When Be2ZnCd2SSe4 in Cm is calculated with DFT-LDA (remark: doubtful: it includes the strain energy of another functional's geometry), the enthalpy of mixing ΔH$_{mix}$ from the Imm2 end members Be$_2$Cd$_3$SSe$_4$ and Be$_2$Zn$_3$SSe$_4$ is 5.317 meV/atom.